DFT results

Formula & Symmetry & Method & Result \\
\hline
Br1 Cl5 Rb2 Ru1 & No. 107 & r2SCAN+rVV10 & distance to the next valence band of its spin 0.02 eV \\
Cs1 Gd1 S2 & No. 194 & r2SCAN+rVV10 & distance to the next valence band of its spin 0.00 eV \\
Ag1 Br5 Np1 & No. 15 & r2SCAN+rVV10 & distance to the next valence band of its spin 0.04 eV \\
EuBr2·6H2O & P321 & r2SCAN+rVV10 & distance to the next valence band of its spin 0.00 eV \\
Cl6 In1 Pu1 Rb2 & No. 14 & r2SCAN+rVV10 & distance to the next valence band of its spin 0.00 eV; distance to the valence top of the other spin 0.89 eV \\
C16H14CoN4O2S2 & P-1 & r2SCAN+rVV10 & distance to the next valence band of its spin 0.03 eV \\
Al1 Gd3 Mg1 S7 & No. 173 & DFT-r2SCAN & distance to the next valence band of its spin 0.00 eV \\
Li3 Np1 S6 V2 & No. 12 & DFT-r2SCAN & distance to the next valence band of its spin 0.01 eV \\